[LDA] Y₂O₂BrI (P4mm, tetragonal), [110]–[001] shear strain: +4.5%: strain energy per atom = 2.286 meV per atom, shear stress τ = 0.807 GPa